Simulation summary

SrLa2Pd [Cmcm] by r²SCAN → ρ 5.58 g/cm³
Cu2Ag2Au3Zn4 [P-3m1] by r²SCAN (remark: elastically unstable) → ρ 11.5 g/cm³
CdO [Pm-3m] by r²SCAN (remark: elastically unstable) → ρ 8.85 g/cm³ [measured: CdO (halite, Fm-3m): density = 8.27 g/cm³ (calculated from molar volume)]
Zr5Sb3 [P63/mcm] by r²SCAN (remark: elastically unstable) → ρ 7.55 g/cm³
Mo3Te4Se2 [P3m1] by r2SCAN+rVV10 → ρ 7.16 g/cm³
In2Mo3O12 [Pbcn] by r²SCAN → ρ 3.74 g/cm³
HfVF6 [C2/m] by r2SCAN+U → ρ 4.33 g/cm³
Hf2VPd9 [P4/mmm] by r²SCAN → ρ 12.2 g/cm³